When Li₂RaSe₄Ti (I-42m, tetragonal) is calculated with PET-MAD-S 1.6 (machine-learned potential) (remark: without LO-TO splitting), the top zone-centre optical mode is 324 cm⁻¹.
When AuCoPd₂Sn₄ (P-3m1, trigonal) is calculated with DFT (r2SCAN), the density is 9.875 g/cm³, the ⟨d_NN⟩ is 2.661 Å, the a-axis length is 4.108 Å, the unit cell dimension c is 10.86 Å and the ⟨d⟩ from the Co site to its 8 NNs is 2.623 Å.
We ran MACE-MPA-0 (machine-learned potential) on CdS₃Sn₂ (I4/mmm, tetragonal) and found that its C11 is 66.92 GPa, its C12 is 36.71 GPa, its C13 is 8.42 GPa, its C33 is 19.87 GPa and its C44 is -24.16 GPa.
When MgAlBr6 (Fm-3m) is calculated with AM05, the compression modulus is 30 GPa.
We ran DFT (r2SCAN) on orthorhombic SnTi₃ (-3% isotropic strain within the (001) plane) and found that its atomic volume is 17.1 Å3/atom.
When C₂₀H₁₄N₄ (P-1, triclinic) (under 3 GPa pressure) is calculated with vdW-DF2, the average electron effective mass is 1.83 mₑ.
We ran DFT (r2SCAN) on C4H4As8 (P21/c) and found that its shortest H–X distance (X in the first shell) is 1.088 Å and its maximum distance from H to its first-shell neighbors is 1.091 Å.
We ran GW (G0W0@r2SCAN) on GaCl3 (P21/c) (at 8 GPa) and found that its calculated band gap is 5.48 eV.
We ran PET-OMat-S (machine-learned potential) on AsAu₃Ba₆Sb₂ (C2/c, monoclinic) and found that its Hill shear modulus is 14.90 GPa, its aggregate Young's modulus Y (VRH) is 38.60 GPa, its frequency of the highest optical mode at Γ in the computed cell is 106.1 cm⁻¹, its configurational energy (Immm ordering taken as zero) is 0.070 meV per atom, its VRH Poisson's ratio is 0.295 and its longitudinal wave speed c_L in a polycrystal is 2.735 km s⁻¹.
We ran DFT (r2SCAN) on Br₂Cs₂F₄Hf (C2/m, monoclinic) (+3% isotropic strain within the (001) plane) and found that its atomic volume is 29.3 Å3/atom.
We ran HSE06+D3 on Ga5H9 (I4mm) (at 1 GPa) and found that its atomic volume is 15.1 Å3/atom.
We ran DFT (r2SCAN) on CaGe₂Mn₂Sc (P-3m1, trigonal) and found that its DOS near E_F (about ±0.2 eV) is 0.558 states/eV per atom, its spin polarisation of the electronic states near the Fermi level is -49.73 % and its maximum local spin moment is 3.751 Bohr magnetons.
We ran hybrid DFT (HSE06) on Al₅Ga₂P₇ (R3m, rhombohedral) (ε_[11-20] = +2%, uniaxial) and found that its mean lateral strain ε_lat is -0.529 %.
When B₂Hf₃N (P-3m1, trigonal) (+2.4% strain along the [0001] axis, no transverse cell relaxation) is calculated with hybrid DFT (HSE06), the calculated band gap is 0.00 eV.
We ran DFT (PBEsol) on AgSn (P63/mmc) and found that its heat of formation is -0.01 eV atom⁻¹.
We ran mBJ on Ag2HgGeSe4 (Pmn21) and found that its median of the optical transition energies is 4.547 eV.